Simulation summary

Formula; Symmetry; Functional; DOS at the Fermi level (SOC included) [per eV per atom]
Ga5PtY3; P-62m, no. 189; r2SCAN; 0.23